[DFT-r2SCAN] trigonal ordered Ga0.75Al0.25As (P3m1), (11-20) facet, 10.0 Å slab: mean distance to the nearest neighbour = 2.431 Å, distance between the film's outermost nuclei = 8.398 Å, shortest distance between two atoms = 2.394 Å
[DFT-PBE] monoclinic HfN6Zr5 (C2/m), (100) facet, 6.9 Å slab: mean distance to the nearest neighbour = 2.231 Å, distance between the film's outermost nuclei = 4.795 Å, shortest distance between two atoms = 2.163 Å